Calculated properties

α-Al2O3 [R-3c], Mg-for-Al substitution adjacent to a C-for-O substitution (MgAl–CO), charge -1, spin 1, about C1 symmetry, nucleus: Al with 5 O at 1.85 to 2.00 Å and 1 C at 1.93 Å, 1.93 Å from the atom with the most spin by PBEsol on HSE06 geometries (remark: the isotropic part lacks core polarization) => isotropic ²⁷Al hyperfine coupling a 24.1 MHz, axial ²⁷Al hyperfine coupling b (A∥ = a + 2b) 4.84 MHz
wurtzite AlN, Ti-for-Al substitution adjacent to a Si-for-Al substitution (TiAl–SiAl), charge +1, spin 1/2, about C1 symmetry, nucleus: Al with 4 N at 1.88 to 1.90 Å, 3.02 Å from the atom with the most spin by DFT-HSE06 (remark: the isotropic part lacks core polarization) => isotropic ²⁷Al hyperfine coupling a 14.8 MHz, axial ²⁷Al hyperfine coupling b (A∥ = a + 2b) 0.75 MHz